Computed values

Compound & Space group & Case & Functional & Remark & Electron affinity [eV] & measured \\
\hline
SrNb8O14 & Pbam, No. 55 & (100) slab, 3 O (out of 4 O) termination above O (out of 4 O), 4 Nb, SrO6, 4 Nb, 4 O and 4 O, from the bulk band edges & DFT-r2SCAN & - & 5.2 & - \\
Ag2MgInF7 & Imma & (011) surface, ending in half a plane of F over F, from the bulk band edges & DFT-HSE06 & - & 5.3 & - \\
CdZnTe2 & P-4m2 & (001) surface, ending in half a plane of Zn over Te, from the bulk band edges & DFT-HSE06 & - & 3.6 & - \\
CsMnI3 & P63/mmc & (10-10) surface, ending in CsI over 2 I, from the bulk band edges & DFT-HSE06 & - & 1.8 & - \\
Bi2Te2O5(TeO3)2 & P21/c & (001) surface, ending in O over half a plane of Te4O2 and O, from the bulk band edges & DFT-r2SCAN & - & 2.2 & - \\
BaNbO3 & P63/mmc, No. 194 & (10-11) slab, BaO termination above Nb, from the bulk band edges & DFT-r2SCAN & - & 2.1 & - \\
γ-calcium orthogermanate & - & (100) slab, Ca termination above 2 O, from the bulk band edges & DFT-HSE06 & - & 0.2 & - \\
Mg2AuGaSe4 & I-42m, No. 121 & (001) slab, half a plane of Mg termination above 2 Se, from the bulk band edges & DFT-HSE06 & - & 5.0 & - \\
BaSn2O2(OH)2 & P21/m & (001) surface, ending in Sn over Sn and H, from the bulk band edges & DFT-HSE06 & - & 3.0 & - \\
SrSc2Se4 & Pnma & (101) surface, ending in Se over ScSe, from the bulk band edges & r²SCAN+rVV10 & - & 4.4 & - \\
10H-silicon carbide & P3m1, No. 156 & (11-20) slab, SiC termination above SiC, from the bulk band edges & DFT-r2SCAN & - & 3.7 & SiC (phase not stated): electron affinity 4 eV \\
Er3CuSnS7 & P63 & (11-20) surface, ending in Er over Er and 3 S, from the bulk band edges & DFT-r2SCAN & 4f levels left out & 2.7 & - \\
BaMgH4 & Cmcm, No. 63 & (001) slab, half a plane of H termination above BaMgH, from the bulk band edges & DFT-HSE06 & - & 1.6 & - \\
Ba3CaPdO6 & R-3c, No. 167 & (10-11) slab, Ba termination above O, from the bulk band edges & DFT-HSE06 & - & 1.4 & - \\
K2NaGaP2 & Ibam & (101) surface, ending in P over K2NaGa, from the bulk band edges & DFT-HSE06 & - & 1.5 & - \\
Ge7Si25 & P1, No. 1 & (001) slab, GeSi3 termination above Ge2Si2, GeSi3 and GeSi3, from the bulk band edges & DFT-r2SCAN & - & 4.2 & - \\
SrYBS4 & P21/m, No. 11 & (001) slab, Sr termination above S, from the bulk band edges & DFT-HSE06 & - & 1.0 & - \\
Ba2GeSe4 & P21/m, No. 11 & (001) slab, Ba termination above Se, from the bulk band edges & r²SCAN+rVV10 & - & 2.4 & - \\
NiCoCr4S8 & F-43m & (100) surface, ending in Ni over Cr2S4, from the bulk band edges & DFT-HSE06 & - & 4.8 & - \\
double perovskite Ba2MnMoO6 & - & (111) slab, half a plane of Mn termination above BaO3, from the bulk band edges & r²SCAN+U & - & 1.9 & - \\
molysite (FeCl3) & R-3 & (0001) surface, ending in 3 Cl over 2 Fe, from the bulk band edges & r²SCAN+U+rVV10 & - & 5.9 & - \\
MgZnSe2 & R3m, No. 160 & (11-20) slab, MgZnSe2 termination above MgZnSe2, from the bulk band edges & DFT-HSE06 & - & 3.7 & - \\
gallium monoxide (GaO) & Imm2, No. 44 & (110) slab, O termination above Ga, from the bulk band edges & DFT-r2SCAN & - & 3.7 & - \\
cubic antiperovskite Ca3BiN & - & (100) slab, half a plane of Ca2N termination above CaBi, from the bulk band edges & DFT-r2SCAN & - & 1.5 & - \\